Computed values

We ran HSE06 on r²SCAN geometries on an O atom (bonded to 2 In and 2 Zn; 3.18 Å from the defect) at an O vacancy (charge 0; the missing O was bonded to 1 In, 1 Ga and 2 Zn; nearest metals Ga at 1.5 Å, Zn at 1.7 Å, In at 2.3 Å, Zn at 2.6 Å and Zn at 3.3 Å) in a-InGaZnO₄ (remark: such values missed their lab check; a learned potential made the glass; the sign means little, as η is near 1) and found that its electric quadrupole coupling constant C_Q of the O-17 nucleus is -2.07 MHz.